Formula, Case, Theory, Remark, Result
breakdown of CH3N(C)CH2CCH already adsorbed on nickel (111) into CH3N(C)CH2C* and CH*, -, rev-vdW-DF2, not checked against measurements, reaction energy with each species adsorbed separately 0.43 eV
the reaction 4 Mo(s) + N2H4(g) → 2 Mo2N(s) + 2 H2(g), -, optB88-vdW//rev-vdW-DF2, not checked against measurements, "electronic energy change of the reaction, ΔE -2.59 eV; ΔG at 200 °C with each gas at 1 bar -3.53 eV; ΔG at 300 °C with each gas at 1 bar -3.63 eV; ΔG at 400 °C with each gas at 1 bar -3.73 eV"
a-InGaZnO4 cooled at a rate of 3 × 10¹² K/s, "Zn atom (bonded to 4 O at 1.95 to 2.06 Å), defect-free, quenched sample 7", HSE06 on r²SCAN geometries, such values missed their lab check; a learned potential made the glass, ⁶⁷Zn quadrupole coupling constant (C_Q) 28.8 MHz
amorphous In-Ga oxide (In:Ga = 1:1), "12 O atoms (those within 4 Å of the defect) at interstitial H (charge -1; as H on metal; nearest metals Ga at 1.7 Å, Ga at 2.2 Å, In at 2.3 Å, In at 2.9 Å and Ga at 3.1 Å)", r2SCAN, "not checked against measurements; a learned potential made the glass; usually not the lowest form at this charge; includes a lasting rearrangement of the glass; without the cell's charged background, about 0.2 eV higher per unit of positive charge", average defect-induced change in the initial-state O 1s binding energy of the same atoms -0.16 eV